{"compound": "Cu1 O4 Y2", "space_group": "Cmce", "method": "GGA-PBEsol", "E_form [eV atom⁻¹]": -2.77}